Simulation summary

## monoclinic Ga2NaTe3Tl [C2/m, #12], (021) slab
r2SCAN+rVV10 results
remark: perhaps lowered by a distortion
surface formation energy: 0.38 J/m^2

## Ta13Nb2 [P42/mnm], (111) surface
DFT-r2SCAN results
surface formation energy: 2.76 J/m^2

## monoclinic O8W2Zr [C2/c, #15], (111) slab
DFT-r2SCAN results
surface formation energy: 0.80 J/m^2

## CsGe7P15 [R3m], (10-10) surface
r2SCAN+rVV10 results
remark: may be polar
surface formation energy: 0.82 J/m^2

## AlSiCN [P3m1], (11-20) surface
DFT-r2SCAN results
surface formation energy: 2.66 J/m^2

## monoclinic F4InTb [Cm, #8], (11-1) slab
DFT-r2SCAN results
surface formation energy: 0.28 J/m^2

## ilmenite O3SnTi, (0001) slab
r2SCAN+rVV10 results
surface formation energy: 0.13 J/m^2

## half-Heusler PtSbY, (111) slab
DFT-r2SCAN results
remark: may be polar
surface formation energy: 1.48 J/m^2

## monoclinic K4S2SeZn [P21, #4], (112) slab
DFT-r2SCAN results
surface formation energy: 0.25 J/m^2

## tetragonal Ga4O12Zr3 [P4/nbm, #125], (221) slab
DFT-r2SCAN results
surface formation energy: 1.11 J/m^2

## orthorhombic Al5LaMg7 [Imm2, #44], (010) slab
DFT-r2SCAN results
surface formation energy: 0.79 J/m^2

## Ba2SrIr2O9 [Cm], (11-1) surface
DFT-r2SCAN results
remark: may be polar
surface formation energy: 0.66 J/m^2

## Co4PtGa5 [P4/m], (201) surface
DFT-r2SCAN results
surface formation energy: 1.57 J/m^2

## ReRu2Al3Ge2 [P4mm], (103) surface
DFT-r2SCAN results
surface formation energy: 2.15 J/m^2

## monoclinic Ca2Ge3O8 [C2/m, #12], (021) slab
DFT-r2SCAN results
surface formation energy: 0.99 J/m^2

## tetragonal MoO4Zn [I-4, #82], (100) slab
DFT-r2SCAN results
surface formation energy: 0.34 J/m^2